Relaxed structures from a DFT study of these cases:
- an O vacancy with added NH near the interface of amorphous SiO2 on amorphous InGaZnO4 (model 2)
- an O vacancy near the interface of amorphous SiO2 on amorphous InGaZnO4 (model 2)

They can include metastable forms and reference structures, such as a clean host or a free molecule. Learned potentials proposed many of the starting structures, and made any amorphous part.

A periodic cell (Ga20HIn20NO149Si35Zn20, charge +5, net moment 1 μB), relaxed in r2SCAN:
246
Lattice="11 0 0 0 11 0 0 0 26.7144" pbc="T T T"
O 7.113 3.087 0.214
O 1.668 6.791 0.204
O 5.969 0.855 0.377
Zn 4.889 10.307 0.437
Zn 10.095 3.063 0.527
O 7.056 6.477 0.464
N 9.987 7.725 0.8
O 6.213 8.836 1.013
H 1.084 4.56 1.062
Zn 3.148 7.833 1.054
O 8.7 10.926 1.11
Zn 7.529 1.518 1.526
O 0.67 3.815 1.525
Ga 1.81 10.488 1.494
Zn 2.135 2.397 1.59
O 4.336 6.566 1.729
Zn 0.627 7.022 1.789
O 3.623 10.78 1.851
O 9.122 2.573 2.105
O 1.407 8.804 2.181
O 1.109 0.935 2.42
In 6.234 6.827 2.485
In 7.791 9.705 2.458
O 3.263 3.342 2.729
O 8.17 7.714 2.726
Zn 10.254 1.335 3.139
O 1.551 6.068 3.114
In 3.51 5.349 3.175
O 6.521 2.024 3.27
O 6.341 4.927 3.389
In 8 3.724 3.486
O 9.537 5.171 3.542
Ga 4.387 10.36 3.497
Zn 4.659 2.499 3.749
In 0.475 4.353 3.723
O 6.25 10.264 3.774
O 8.848 0.071 3.894
O 3.397 8.926 4.031
Ga 9.093 6.876 4.133
Ga 1.45 8.599 4.096
O 4.772 6.705 4.433
O 3.877 0.808 4.546
O 0.186 2.437 4.544
Ga 7.287 0.959 4.632
Zn 1.797 1.154 4.609
O 10.688 7.672 4.59
O 0.913 10.264 4.835
O 8.397 2.519 5.137
O 4.199 4.053 5.106
Ga 5.656 5.265 5.165
O 7.613 6.92 5.231
Zn 10.006 10.563 5.411
O 1.37 4.86 5.59
Ga 3.905 7.949 5.61
Zn 7.051 8.743 5.779
O 1.982 7.959 5.86
O 6.468 1.042 6.33
Ga 2.746 3.868 6.304
O 5.208 9.19 6.288
O 2.505 2.007 6.414
O 6.766 4.591 6.389
In 0.384 6.562 6.412
In 9.773 3.216 6.461
O 8.55 9.84 6.458
In 4.47 0.276 6.577
O 9.601 5.358 6.666
Ga 1.2 9.698 6.699
O 0.017 0.23 7.048
Ga 7.867 5.943 7.05
O 4.243 6.756 7.083
Zn 6.644 2.878 7.304
O 2.761 10.309 7.377
O 10.97 8.541 7.524
Zn 8.004 0.355 7.683
Ga 1.166 1.494 7.651
O 7.506 7.687 7.652
O 0.206 3.063 7.86
Zn 5.581 7.87 7.953
Ga 9.066 8.687 8.021
O 8.4 2.27 8.072
O 2.949 4.312 8.093
O 1.155 6.179 8.424
Ga 3.1 6.339 8.487
O 4.717 0.705 8.651
Zn 3.629 2.626 8.92
O 5.651 3.189 8.921
O 7.393 5.382 8.906
Zn 0.961 4.371 9.008
O 8.333 10.02 9.136
O 9.761 7.29 9.209
O 1.998 1.407 9.276
Ga 0.604 7.865 9.321
O 2.501 8.062 9.302
In 3.591 9.949 9.313
O 5.296 8.727 9.571
Ga 5.839 4.787 9.828
O 4.395 6.02 9.833
Ga 8.844 2.66 9.874
Ga 8.75 5.971 10.002
O 10.178 1.426 10.156
O 9.535 4.331 10.405
Zn 9.739 10.584 10.44
In 5.546 1.459 10.478
O 0.195 9.243 10.583
Ga 0.886 1.889 10.654
In 7.008 8.953 10.713
O 4.033 2.838 10.854
O 1.235 3.746 10.884
O 7.535 2.1 11.099
O 3.464 10.743 11.204
O 8.118 7.11 11.312
Ga 4.15 7.081 11.37
O 6.088 10.731 11.502
O 6.215 4.866 11.623
Ga 2.936 3.902 11.762
O 8.656 9.765 11.893
In 1.646 10.026 11.892
Zn 10.683 4.621 12.04
O 0.098 6.489 12.068
O 0.956 1.022 12.237
O 5.623 7.933 12.215
O 2.966 8.262 12.195
O 3.27 5.661 12.31
In 9.787 8.068 12.453
Zn 7.063 3.414 12.579
In 7.553 0.384 12.826
In 4.474 9.781 12.885
In 6.933 6.354 12.981
Zn 1.657 7.032 13.071
O 2.636 3.397 13.481
O 0.524 8.904 13.49
O 6.258 2.019 13.605
O 8.21 4.671 13.551
O 10.518 3.57 13.693
O 9.175 0.781 13.928
O 2.588 10.396 13.922
In 1.01 2.073 14.002
O 8.48 7.403 14.016
O 5.786 10.637 14.244
In 3.535 5.029 14.387
O 5.402 6.09 14.51
Si 9.279 4.098 14.654
Si 1.294 9.792 14.665
Si 5.701 1.147 14.883
O 2.178 6.515 14.975
O 0.298 0.015 15.07
Si 9.653 10.973 15.221
O 4.225 1.615 15.326
O 9.032 9.497 15.3
O 8.522 2.971 15.501
Si 8.291 8.086 15.486
O 4.09 8.126 15.652
O 6.684 8.102 15.736
O 1.675 2.458 15.83
O 9.839 5.143 15.758
Si 5.391 7.163 15.776
O 1.565 8.898 15.96
O 6.722 1.207 16.132
Si 2.58 7.656 16.093
Si 3.193 2.425 16.266
O 3.804 4.032 16.283
O 9.3 0.716 16.596
Si 8.143 1.837 16.585
O 8.915 7.317 16.738
O 5.166 6.216 17.07
Si 9.427 5.847 17.168
O 6.073 3.801 17.496
Si 4.763 4.705 17.483
O 2.566 7.192 17.621
O 3.228 1.903 17.773
O 8.279 5.071 18.005
O 8.142 2.421 18.075
O 10.674 6.043 18.157
O 0.758 0.739 18.285
Si 7.396 3.792 18.442
Si 2.012 1.677 18.814
O 3.968 4.62 18.856
O 9.782 9.725 18.974
Si 2.582 7.726 19.161
O 1.386 3.091 19.287
O 2.909 9.299 19.285
Si 10.783 10.974 19.34
Si 10.857 6.428 19.723
O 1.177 7.336 19.837
O 2.775 0.887 20.011
O 6.944 3.735 19.971
O 3.701 6.939 20
O 9.901 1.059 20.189
Si 3.786 5.365 20.29
O 9.659 7.369 20.3
Si 9.204 8.919 20.295
O 0.791 10.283 20.412
Si 2.383 10.365 20.394
O 10.99 5.021 20.546
O 7.582 8.988 20.455
Si 1.168 3.903 20.664
O 2.516 4.715 21.034
O 5.055 5.177 21.223
Si 6.398 4.333 21.351
O 5.396 9.94 21.464
O 7.644 0.475 21.556
Si 9.273 0.485 21.571
O 9.613 9.86 21.615
Si 6.99 9.966 21.614
O 0.919 2.776 21.814
O 7.526 5.401 21.792
O 2.864 10.063 21.897
O 6.015 3.116 22.365
Si 4.289 10.333 22.559
O 9.893 1.363 22.803
O 4.554 0.878 22.935
Si 0.295 2.114 23.123
Si 8.13 5.864 23.187
O 7.243 9.501 23.167
O 8.704 7.371 23.337
Si 5.127 2.288 23.402
O 9.422 4.91 23.42
O 4.321 9.441 23.914
O 1.189 1.035 24.017
O 3.791 3.061 24.007
Si 8.364 8.775 24.047
O 0.254 3.317 24.236
O 7.018 5.586 24.324
O 9.685 9.636 24.431
Si 10.484 4.681 24.571
O 2.849 7.239 24.622
O 6.104 2.048 24.697
O 0.52 5.913 24.708
Si 3.961 8.352 25.014
Si 1.927 6.195 25.438
Si 3.288 3.315 25.503
O 5.292 7.551 25.492
Si 1.068 1.121 25.623
O 7.712 8.569 25.566
O 2.635 4.75 25.698
O 9.675 4.495 26.009
In 7.603 4.84 26.041
O 10.549 1.556 26.095
In 9.705 10.614 26.127
O 2.216 2.182 26.192
Si 5.879 2.24 26.27
Si 6.56 7.851 26.424
O 3.526 9.146 26.391
O 4.527 3.107 26.531
O 1.152 10.701 26.458
O 9.653 7.164 26.577

A periodic cell (Ga20HIn20NO149Si35Zn20, charge +6), relaxed in r2SCAN:
246
Lattice="11 0 0 0 11 0 0 0 26.7144" pbc="T T T"
O 1.817 6.826 0.104
O 10.25 8.365 0.069
O 7.179 3.135 0.179
O 6.038 0.904 0.372
Zn 4.904 10.404 0.404
Zn 10.063 3.102 0.499
O 7.234 6.657 0.707
H 1.151 4.45 0.959
Zn 3.227 7.911 0.976
N 10.224 7.743 1.092
O 6.282 8.948 1.135
O 8.768 0.035 1.25
Zn 7.554 1.616 1.539
O 0.708 3.759 1.476
Ga 1.808 10.454 1.494
Zn 2.173 2.319 1.558
Zn 0.904 6.824 1.72
O 4.301 6.696 1.843
O 3.627 10.82 1.84
O 9.406 8.127 2.022
O 9.108 2.73 2.155
O 1.458 8.756 2.189
O 1.108 0.893 2.46
In 7.773 9.766 2.516
O 3.253 3.268 2.737
In 6.15 6.874 2.674
Zn 10.197 1.315 2.995
O 6.129 4.871 3.114
In 3.678 5.246 3.168
O 1.652 5.937 3.172
O 6.511 2.041 3.277
In 7.834 3.858 3.504
O 9.46 5.285 3.45
Ga 4.376 10.43 3.489
In 0.411 4.316 3.594
Zn 4.673 2.489 3.707
Ga 9.307 7.064 3.747
O 7.65 7.924 3.82
O 6.225 10.327 3.851
O 8.831 0.152 3.957
Ga 1.474 8.612 4.087
O 3.401 8.998 4.052
O 0.092 2.418 4.482
O 3.851 0.854 4.566
Zn 1.748 1.125 4.561
O 4.82 6.706 4.587
O 10.743 7.7 4.604
Ga 7.307 1.076 4.667
O 0.902 10.249 4.87
O 8.285 2.698 5.199
O 3.913 4.123 5.175
Zn 10.008 10.628 5.433
Zn 6.967 9.024 5.461
O 0.985 4.702 5.644
Ga 3.883 8.026 5.594
Ga 5.014 5.402 5.909
O 1.996 7.899 5.854
O 6.437 1.047 6.328
In 9.944 3.26 6.272
Ga 2.441 3.788 6.324
O 6.61 4.676 6.327
O 5.186 9.203 6.308
O 2.339 1.937 6.409
In 0.302 6.543 6.408
O 8.502 9.867 6.402
In 4.42 0.308 6.58
O 9.487 5.336 6.621
Ga 1.183 9.661 6.712
O 7.52 7.553 7.04
O 10.973 0.153 7.127
O 4.27 6.68 7.121
Zn 6.7 2.876 7.215
Ga 7.818 5.733 7.229
O 2.754 10.254 7.371
O 10.918 8.476 7.465
Zn 7.994 0.332 7.688
Ga 1.076 1.45 7.733
Zn 5.732 7.909 7.822
Ga 8.968 8.602 7.842
O 0.16 3.056 7.879
O 3.008 4.33 7.983
O 8.379 2.22 8.064
O 1.041 6.082 8.464
Ga 3.019 6.236 8.536
O 4.658 0.683 8.647
O 5.67 3.174 8.837
Zn 3.577 2.658 8.884
O 7.236 5.501 8.992
O 9.614 7.22 9.073
O 8.271 9.877 9.055
Zn 0.425 4.419 9.205
O 2.439 8 9.188
O 1.984 1.43 9.311
Ga 0.521 7.809 9.265
In 3.614 9.845 9.28
O 5.355 8.658 9.458
Ga 8.813 2.588 9.842
Ga 5.69 4.676 9.911
O 4.29 5.951 9.898
O 10.152 1.355 10.138
Ga 8.68 5.963 10.053
O 9.574 4.319 10.275
Zn 9.693 10.492 10.349
In 5.537 1.455 10.416
O 0.14 9.148 10.55
Ga 0.846 1.841 10.691
In 6.972 8.922 10.72
O 4.123 3.002 10.778
O 1.164 3.696 10.95
O 7.509 2.111 11.091
O 3.434 10.655 11.16
O 8.118 7.1 11.354
Ga 4.116 6.984 11.454
O 6.057 10.725 11.456
O 6.234 4.85 11.651
Ga 2.891 3.86 11.767
O 8.629 9.745 11.854
In 1.614 9.95 11.857
Zn 10.649 4.592 12.142
O 0.061 6.447 12.071
O 0.937 0.943 12.246
O 5.595 7.901 12.196
O 2.92 8.197 12.186
O 3.216 5.598 12.381
In 9.77 8.059 12.478
Zn 7.042 3.383 12.634
In 7.525 0.352 12.809
In 4.444 9.745 12.877
In 6.938 6.33 13.017
Zn 1.625 6.967 13.119
O 2.685 3.281 13.469
O 8.282 4.642 13.501
O 0.512 8.861 13.478
O 6.214 1.977 13.608
O 10.534 3.488 13.736
O 9.154 0.744 13.904
O 2.573 10.355 13.891
In 1.046 1.992 14.027
O 8.485 7.378 14.033
O 5.81 10.578 14.209
In 3.528 4.933 14.433
O 5.398 6.046 14.49
Si 9.288 4.055 14.672
Si 1.288 9.751 14.653
Si 5.688 1.074 14.887
O 2.192 6.45 15.016
O 0.289 10.979 15.052
Si 9.637 10.956 15.209
O 4.193 1.445 15.349
O 9.019 9.479 15.305
O 8.444 2.968 15.486
Si 8.303 8.056 15.511
O 4.109 8.072 15.648
O 1.718 2.45 15.839
O 9.857 5.101 15.764
Si 5.402 7.099 15.778
O 6.697 8.037 15.754
O 1.573 8.851 15.933
O 6.703 1.177 16.136
Si 2.599 7.621 16.113
O 3.964 3.888 16.248
Si 3.228 2.333 16.296
O 9.3 0.728 16.567
Si 8.119 1.826 16.587
O 8.968 7.293 16.74
O 5.205 6.115 17.041
Si 9.436 5.808 17.178
Si 4.725 4.653 17.541
O 2.606 7.228 17.653
O 3.235 1.868 17.816
O 5.973 3.763 17.945
O 8.236 5.037 17.934
O 8.131 2.397 18.073
O 10.658 5.97 18.199
O 0.788 0.698 18.325
Si 7.468 3.768 18.578
O 3.629 4.715 18.69
Si 2.025 1.647 18.872
O 9.832 9.68 18.994
Si 2.595 7.726 19.208
O 1.381 3.046 19.354
O 2.924 9.294 19.357
Si 10.806 10.941 19.383
Si 10.867 6.401 19.754
O 1.167 7.338 19.829
O 2.797 0.873 20.073
O 3.684 6.915 20.069
O 9.894 1.026 20.193
O 7.421 3.732 20.179
Si 3.751 5.316 20.201
O 9.661 7.332 20.328
Si 9.217 8.888 20.307
O 7.593 8.962 20.425
O 0.803 10.283 20.485
Si 2.396 10.355 20.469
O 0.05 5.019 20.603
Si 1.204 3.879 20.726
O 5.189 4.987 20.762
O 2.589 4.646 21.089
Si 6.503 4.334 21.357
O 5.389 9.917 21.395
O 7.628 0.444 21.554
Si 9.257 0.469 21.58
O 9.597 9.838 21.627
Si 6.981 9.931 21.579
O 0.927 2.787 21.896
O 7.345 5.551 21.997
O 2.881 10.053 21.973
O 6.002 3.171 22.378
Si 4.346 10.306 22.552
O 9.854 1.383 22.795
O 4.637 0.847 22.923
O 7.181 9.442 23.136
Si 0.241 2.125 23.169
Si 8.096 5.949 23.34
Si 5.161 2.272 23.39
O 9.376 4.959 23.491
O 8.749 7.428 23.463
O 4.472 9.391 23.891
O 3.803 3 24.003
O 1.134 1.042 24.057
Si 8.35 8.867 24.061
O 0.158 3.316 24.297
O 9.566 9.883 24.367
Si 10.502 4.752 24.59
O 7.059 5.713 24.556
O 0.624 5.92 24.615
O 3.029 7.195 24.581
O 6.149 2.046 24.677
Si 4.086 8.347 25.015
Si 2.03 6.183 25.354
Si 3.316 3.276 25.495
O 7.765 8.681 25.64
Si 1.053 1.107 25.66
O 2.657 4.71 25.675
O 5.378 7.59 25.674
O 9.78 4.675 26.099
O 10.554 1.543 26.193
O 2.241 2.153 26.205
Si 5.943 2.284 26.239
In 9.628 10.611 26.183
In 7.706 4.993 26.26
O 3.59 9.22 26.334
O 4.564 3.103 26.521
O 1.173 10.688 26.481
Si 6.667 7.948 26.558

A periodic cell (Ga20HIn20NO149Si35Zn20, charge +4, net moment 2 μB), relaxed in r2SCAN:
246
Lattice="11 0 0 0 11 0 0 0 26.7144" pbc="T T T"
O 1.582 6.846 0.171
O 9.562 7.215 0.153
O 5.919 0.882 0.29
O 7.062 3.138 0.281
Zn 4.878 10.317 0.35
Zn 10.037 2.916 0.499
O 6.891 6.431 0.516
N 9.934 8.191 0.813
H 0.887 4.61 1.044
Zn 3.09 7.812 0.989
O 6.127 8.815 0.958
O 8.573 10.873 1.034
Zn 7.498 1.448 1.463
O 0.558 3.815 1.493
Ga 1.858 10.581 1.516
Zn 2.084 2.492 1.59
Zn 0.472 7.268 1.703
O 4.1 6.514 1.835
O 3.665 10.861 1.799
O 9.1 2.49 2.117
O 1.527 8.896 2.237
In 7.749 9.582 2.347
O 1.104 0.978 2.484
In 6.008 6.757 2.489
O 3.08 3.417 2.864
O 1.262 6.165 3.03
O 7.822 7.66 2.991
O 6.45 1.981 3.197
Zn 10.158 1.295 3.292
In 7.885 3.62 3.429
O 6.3 4.903 3.445
In 3.221 5.444 3.405
Ga 4.454 10.523 3.433
In 0.338 4.38 3.627
Zn 4.634 2.617 3.75
O 9.364 5.098 3.683
O 6.263 10.298 3.707
O 8.836 10.903 3.849
Ga 1.731 8.799 4.089
O 3.563 9.101 4.145
Ga 8.785 6.736 4.285
O 3.808 0.895 4.501
Zn 1.768 1.269 4.53
O 4.678 6.682 4.474
Ga 7.232 0.858 4.56
O 0.115 2.509 4.569
O 10.245 7.721 4.81
O 0.81 10.241 4.894
Zn 9.837 9.651 4.955
O 8.381 2.388 5.058
O 4.211 4.066 5.14
Ga 5.69 5.29 5.222
O 1.459 4.914 5.424
O 7.334 6.786 5.462
O 1.989 7.807 5.638
Ga 3.922 7.947 5.673
Zn 7.02 8.705 5.982
O 6.301 1.055 6.159
In 9.737 3.236 6.333
Ga 2.725 3.848 6.26
In 0.381 6.562 6.332
O 2.404 1.99 6.388
O 5.203 9.159 6.439
In 4.404 0.251 6.517
O 6.743 4.46 6.453
O 8.636 9.69 6.499
O 9.574 5.362 6.681
Ga 1.005 9.906 6.762
O 4.236 6.737 7.115
Zn 6.658 2.663 7.222
Ga 7.805 5.823 7.163
O 10.9 0.346 7.262
O 2.704 10.19 7.32
O 0.046 8.535 7.561
Zn 8.89 0.332 7.667
Ga 1.102 1.653 7.692
O 0.179 3.223 7.783
O 7.503 7.593 7.876
O 8.49 2.226 8.014
O 3.044 4.256 8.016
Zn 5.552 7.772 8.067
Ga 9.11 8.569 8.077
O 1.179 6.137 8.367
Ga 3.115 6.141 8.465
O 4.637 0.657 8.608
Zn 3.646 2.617 8.883
O 5.753 3.051 8.907
O 7.444 5.224 8.992
Zn 0.475 4.522 9.142
O 9.863 7.208 9.235
O 8.498 9.966 9.166
O 1.999 1.463 9.27
Ga 0.7 7.835 9.311
In 3.57 9.909 9.261
O 2.595 7.933 9.407
O 5.229 8.612 9.72
Ga 8.846 2.659 9.822
O 4.466 5.933 9.789
Ga 5.832 4.634 9.871
Ga 8.761 5.962 10.025
O 10.207 1.446 10.145
O 9.683 4.336 10.319
In 5.552 1.421 10.403
Zn 9.84 10.577 10.483
O 0.301 9.252 10.551
Ga 0.909 1.947 10.653
In 7.079 8.957 10.697
O 4.137 2.966 10.799
O 1.253 3.795 10.892
O 7.574 2.123 11.085
O 3.535 10.787 11.147
Ga 4.213 7.231 11.167
O 8.179 7.118 11.323
O 6.157 10.739 11.457
O 6.279 4.857 11.643
Ga 2.985 4.002 11.692
O 8.718 9.768 11.915
In 1.72 10.069 11.869
Zn 10.75 4.643 12.099
O 0.153 6.504 12.079
O 0.988 1.047 12.216
O 3.327 5.759 12.238
O 5.691 7.954 12.214
O 3.05 8.336 12.173
In 9.842 8.072 12.486
Zn 7.115 3.417 12.589
In 7.602 0.416 12.787
In 4.54 9.796 12.851
In 6.957 6.372 12.971
Zn 1.768 7.061 12.995
O 2.699 3.458 13.416
O 8.284 4.69 13.527
O 0.586 8.94 13.463
O 6.306 2.029 13.603
O 10.566 3.564 13.709
O 9.202 0.794 13.923
O 2.634 10.457 13.899
In 1.104 2.098 13.968
O 8.517 7.409 14.027
O 5.823 10.654 14.224
In 3.604 5.083 14.322
O 5.467 6.114 14.526
Si 1.346 9.832 14.637
Si 9.319 4.102 14.654
Si 5.74 1.157 14.873
O 2.241 6.555 14.937
O 0.342 0.047 15.052
Si 9.699 10.992 15.21
O 4.27 1.643 15.324
O 9.104 9.503 15.303
O 8.531 2.986 15.487
Si 8.344 8.1 15.493
O 4.147 8.156 15.653
O 1.727 2.507 15.797
O 9.874 5.139 15.767
Si 5.446 7.194 15.786
O 6.739 8.135 15.756
O 1.625 8.938 15.93
O 6.756 1.203 16.128
Si 2.628 7.687 16.066
O 3.85 4.078 16.244
Si 3.24 2.474 16.25
O 9.34 0.737 16.583
Si 8.172 1.847 16.574
O 8.966 7.323 16.741
O 5.217 6.249 17.08
Si 9.455 5.845 17.174
O 6.084 3.813 17.5
Si 4.787 4.739 17.467
O 2.584 7.225 17.595
O 3.244 1.966 17.761
O 8.289 5.08 17.997
O 8.164 2.435 18.062
O 10.699 6.017 18.169
O 0.785 0.773 18.28
Si 7.411 3.799 18.441
Si 2.037 1.714 18.81
O 3.96 4.659 18.822
O 9.83 9.736 18.96
Si 2.587 7.761 19.136
O 1.4 3.112 19.311
O 2.921 9.332 19.264
Si 10.81 10.999 19.336
Si 10.876 6.439 19.728
O 1.181 7.372 19.809
O 2.822 0.917 19.988
O 6.966 3.728 19.968
O 3.701 6.974 19.979
O 9.907 1.068 20.176
Si 3.802 5.4 20.263
O 9.666 7.378 20.274
Si 9.227 8.935 20.278
O 7.605 9.022 20.425
O 0.827 10.333 20.412
Si 2.42 10.401 20.385
O 0.029 5.049 20.573
Si 1.2 3.923 20.694
O 2.557 4.735 21.033
O 5.099 5.24 21.155
Si 6.39 4.328 21.341
O 5.424 9.989 21.462
O 7.678 0.477 21.579
Si 9.304 0.485 21.572
O 9.65 9.862 21.594
Si 7.019 9.969 21.62
O 7.528 5.351 21.831
O 0.962 2.803 21.851
O 2.9 10.101 21.884
O 5.903 3.114 22.306
Si 4.319 10.341 22.575
O 9.937 1.363 22.784
O 4.576 0.863 23.036
Si 0.328 2.104 23.143
O 7.266 9.447 23.144
Si 8.136 5.816 23.227
O 8.715 7.322 23.327
Si 5.085 2.325 23.428
O 9.409 4.832 23.437
O 4.337 9.385 23.88
O 1.217 1.016 24.029
O 3.723 3.061 24.023
Si 8.366 8.718 24.062
O 0.26 3.276 24.282
O 7.041 5.551 24.378
O 9.654 9.6 24.458
Si 10.472 4.641 24.596
O 2.781 7.245 24.582
O 6.101 2.218 24.698
O 0.482 5.892 24.668
Si 3.924 8.319 24.985
Si 1.858 6.218 25.43
Si 3.226 3.339 25.523
O 5.216 7.472 25.477
O 7.652 8.453 25.533
Si 1.038 1.099 25.634
O 2.585 4.78 25.706
O 9.69 4.436 26.039
O 10.505 1.409 26.106
In 7.661 4.884 26.127
O 2.152 2.204 26.217
Si 5.845 2.315 26.279
In 9.862 10.298 26.299
Si 6.487 7.791 26.407
O 3.51 9.136 26.352
O 1.217 10.686 26.481
O 4.463 3.134 26.553

A periodic cell (Ga20HIn20NO149Si35Zn20, charge +5, net moment 1 μB), relaxed in r2SCAN:
246
Lattice="11 0 0 0 11 0 0 0 26.7144" pbc="T T T"
O 10.337 8.449 0.091
O 7.191 3.146 0.182
O 1.858 6.677 0.181
O 6.048 0.91 0.364
Zn 4.928 10.398 0.437
Zn 10.069 3.074 0.479
O 7.174 6.638 0.743
H 1.138 4.502 0.941
N 10.081 7.629 1.018
Zn 3.168 7.885 1.045
O 6.274 8.957 1.154
O 8.801 0.075 1.287
O 0.72 3.779 1.436
Zn 7.573 1.615 1.527
Zn 2.175 2.337 1.527
Ga 1.846 10.459 1.476
Zn 0.746 6.883 1.68
O 4.32 6.691 1.853
O 3.649 10.878 1.851
O 9.372 8.208 2.118
O 9.125 2.763 2.157
O 1.526 8.761 2.171
O 1.117 0.898 2.431
In 7.827 9.728 2.508
O 3.243 3.287 2.724
In 6.15 6.858 2.72
Zn 10.186 1.286 2.941
O 1.601 5.993 3.137
O 6.108 4.857 3.199
In 3.613 5.277 3.154
O 6.529 2.05 3.265
In 7.842 3.864 3.51
In 0.387 4.342 3.533
O 9.446 5.305 3.508
Ga 4.401 10.458 3.488
Zn 4.694 2.525 3.655
Ga 9.309 7.12 3.679
O 6.251 10.346 3.845
O 7.604 7.896 3.901
O 8.842 0.164 3.978
Ga 1.465 8.608 4.064
O 3.404 9.047 4.075
O 0.095 2.434 4.428
Zn 1.75 1.134 4.514
O 3.866 0.891 4.558
O 4.785 6.728 4.59
O 10.737 7.715 4.62
Ga 7.304 1.068 4.652
O 0.905 10.254 4.857
O 8.273 2.713 5.232
O 3.879 4.151 5.166
Zn 10.007 10.626 5.432
Zn 6.965 9.023 5.456
O 0.949 4.689 5.631
Ga 3.876 8.052 5.598
Ga 5.008 5.413 5.88
O 1.994 7.904 5.85
In 9.999 3.308 6.187
O 6.433 1.044 6.318
Ga 2.428 3.791 6.303
O 6.586 4.684 6.348
O 5.191 9.209 6.325
O 2.306 1.942 6.392
In 0.285 6.554 6.377
O 8.501 9.857 6.415
In 4.417 0.315 6.558
O 9.491 5.338 6.672
Ga 1.184 9.656 6.689
O 10.969 0.131 7.13
O 4.263 6.676 7.125
O 7.514 7.548 7.079
Zn 6.716 2.874 7.195
Ga 7.81 5.73 7.23
O 2.759 10.246 7.355
O 10.92 8.476 7.471
Zn 7.974 0.314 7.68
Ga 1.05 1.452 7.715
Zn 5.721 7.907 7.825
Ga 8.967 8.595 7.842
O 0.09 3.028 7.882
O 2.963 4.315 7.985
O 8.318 2.171 8.121
O 1.038 6.084 8.446
Ga 3.009 6.23 8.521
O 4.65 0.685 8.635
O 5.659 3.179 8.831
Zn 3.565 2.653 8.875
O 7.24 5.49 9.003
O 9.622 7.225 9.091
O 8.261 9.858 9.068
Zn 0.432 4.409 9.164
O 2.436 7.995 9.204
O 1.969 1.423 9.291
Ga 0.52 7.808 9.253
In 3.608 9.848 9.262
O 5.335 8.641 9.472
Ga 8.816 2.579 9.85
Ga 5.694 4.684 9.899
O 4.275 5.938 9.894
Ga 8.688 5.958 10.049
O 10.149 1.348 10.168
O 9.576 4.313 10.284
Zn 9.687 10.485 10.339
In 5.559 1.47 10.378
O 0.129 9.136 10.562
Ga 0.852 1.839 10.682
In 6.968 8.925 10.711
O 4.106 2.974 10.777
O 1.168 3.697 10.934
O 7.513 2.114 11.116
O 3.422 10.645 11.148
Ga 4.108 6.995 11.433
O 8.116 7.096 11.351
O 6.052 10.737 11.441
O 6.211 4.852 11.653
Ga 2.894 3.864 11.755
O 8.621 9.748 11.858
In 1.609 9.945 11.851
Zn 10.653 4.583 12.117
O 0.059 6.441 12.091
O 0.953 0.947 12.242
O 5.589 7.905 12.192
O 2.919 8.197 12.193
O 3.218 5.602 12.376
In 9.771 8.06 12.461
Zn 7.029 3.393 12.633
In 7.526 0.372 12.787
In 4.445 9.758 12.857
In 6.933 6.337 13.006
Zn 1.627 6.965 13.12
O 2.683 3.291 13.463
O 8.27 4.649 13.505
O 0.509 8.862 13.481
O 6.217 1.986 13.619
O 10.528 3.488 13.724
O 9.149 0.749 13.902
O 2.574 10.357 13.889
In 1.047 1.998 14.016
O 8.48 7.388 14.024
O 5.809 10.582 14.201
In 3.533 4.938 14.424
O 5.401 6.05 14.492
Si 1.289 9.754 14.649
Si 9.287 4.059 14.662
Si 5.692 1.074 14.885
O 2.2 6.453 15.022
O 0.289 10.981 15.049
Si 9.636 10.961 15.204
O 4.195 1.444 15.349
O 9.015 9.487 15.308
O 8.446 2.975 15.486
Si 8.307 8.06 15.503
O 4.115 8.077 15.657
O 1.717 2.451 15.831
O 9.868 5.101 15.753
Si 5.405 7.1 15.78
O 6.702 8.034 15.764
O 1.578 8.856 15.932
O 6.705 1.177 16.139
Si 2.605 7.627 16.117
O 3.963 3.888 16.246
Si 3.226 2.332 16.291
O 9.303 0.735 16.564
Si 8.12 1.831 16.584
O 8.986 7.298 16.725
O 5.205 6.114 17.042
Si 9.445 5.811 17.166
Si 4.726 4.651 17.54
O 2.61 7.238 17.658
O 3.229 1.857 17.808
O 5.977 3.765 17.944
O 8.235 5.046 17.91
O 8.134 2.407 18.071
O 10.661 5.967 18.195
O 0.784 0.685 18.334
Si 7.474 3.781 18.572
O 3.634 4.71 18.691
Si 2.024 1.636 18.87
O 9.844 9.655 19.009
Si 2.599 7.724 19.217
O 1.386 3.04 19.345
O 2.928 9.289 19.378
Si 10.805 10.927 19.398
Si 10.871 6.391 19.754
O 1.17 7.33 19.83
O 2.805 0.87 20.069
O 3.688 6.905 20.072
O 9.875 1.004 20.195
O 7.443 3.769 20.171
Si 3.758 5.305 20.206
O 9.666 7.314 20.336
Si 9.223 8.87 20.327
O 7.6 8.932 20.446
O 0.811 10.288 20.502
Si 2.404 10.358 20.488
O 0.055 5.006 20.592
Si 1.207 3.865 20.723
O 5.195 4.977 20.767
O 2.592 4.634 21.086
Si 6.524 4.35 21.364
O 5.386 9.838 21.423
O 7.618 0.407 21.563
Si 9.247 0.45 21.593
O 9.607 9.825 21.637
Si 6.979 9.888 21.611
O 0.924 2.771 21.881
O 7.345 5.576 22.01
O 2.89 10.068 21.991
O 6.047 3.164 22.364
Si 4.36 10.287 22.578
O 9.846 1.385 22.784
O 4.715 0.826 22.885
Si 0.234 2.12 23.164
O 7.174 9.416 23.165
Si 5.215 2.252 23.377
Si 8.105 5.961 23.361
O 9.392 4.974 23.473
O 8.753 7.439 23.497
O 4.439 9.422 23.95
O 1.141 1.045 24.038
O 3.839 2.951 23.965
Si 8.346 8.873 24.119
O 0.156 3.316 24.28
O 9.518 9.931 24.403
Si 10.501 4.751 24.589
O 7.072 5.688 24.57
O 0.618 5.921 24.641
O 2.98 7.243 24.622
O 6.194 2.042 24.668
Si 4.062 8.362 25.072
Si 3.347 3.265 25.45
Si 2.03 6.171 25.377
Si 1.071 1.113 25.643
O 2.707 4.705 25.558
O 5.363 7.589 25.685
O 7.749 8.652 25.674
O 9.775 4.642 26.085
O 10.581 1.514 26.2
O 2.26 2.168 26.172
Si 5.971 2.286 26.229
In 7.728 5.018 26.296
In 9.761 10.489 26.287
O 3.583 9.207 26.408
O 4.587 3.106 26.486
O 1.238 10.698 26.454
Si 6.643 7.94 26.591
